compound; symmetry; case; method; remark; DOS within ~0.4 eV of EF [states/eV per atom]
CaAu5; P6/mmm; Pd substituting for Au (8-fold site), 1 in 30; HSE; doubtful; 0.283
Y3GaO; Pm-3m; neutral Ga-on-Y antisite, 40-atom cell; r²SCAN; -; 0.564
cubic IrPtSi; F-43m; -; rSCAN; -; 0.277
Heusler TiPd2Sn; -; Co dopant on a Pd site (Co_Pd), on 1 of 16 sublattice sites; GGA-PBEsol; -; 0.628